First-principles data

Compound & System & Theory & Remark & Result \\
\hline
fcc Ir(111)/Ta-terminated NaCl-type TaN(111) (3 atomic layers)/fcc Ir(111) stack & listed from the bottom up, matched at 4:3:4 surface cells, strained by up to 0.7%, each crystal's close-packed rows turned from the last one's by 30° then 30°, the two leads aligned & DFT (PBEsol) & the same calculation in r2SCAN missed its lab check; an idealized interface & adhesion energy per unit area at the upper Ir/TaN interface 6.30 J/m² \\
gas-phase dissociative electron attachment e⁻ + InMe3(OH2) → InMe2(OH2) + CH3⁻ & - & B2GP-PLYP-D3(BJ)//ωB97X-D3(BJ) & not checked against measurements & minimum energy thermochemically required for the reaction at 0 K 2.78 eV \\
a-Si$_3$N$_4$ with 4.3 NH$_2$/nm² and 4.3 NH/nm² & etch step (*N)3Si(NH2) + HF(g) + H2O(g) → (*N)3SiF + H2O(g) + NH3(g) (HF replacing NH2, with H2O as the proton's relay), at the Si that starts bonded to N at 1.73, N at 1.73, N at 1.79 and N at 1.79 Å, whose 1.73 Å bond breaks, 1.16 nm² cell & HSE06-D3(BJ)//r²SCAN+rVV10 & its edge-sharing tetrahedra may be unusually reactive; one patch of a glass that a learned potential made; one site of one small amorphous model; the surface is metastable, as it has a lower form & calculated band gap E$_g$ of the thin slab after reaction (surface states included, any gas-phase product removed) 4.56 eV; top of the slab's occupied states relative to vacuum at the end of the step, with any evolved gas removed -5.56 eV; vacuum-referenced energy of the slab's lowest unoccupied state after reaction and desorption of any volatile product -1.00 eV \\
gas-phase dissociative electron attachment e⁻ + ZnEtPh → ZnPh + C2H5⁻ & - & r²SCAN-D4//ωB97X-D3(BJ) & not checked against measurements & minimum energy thermochemically required for the reaction at 0 K 3.07 eV \\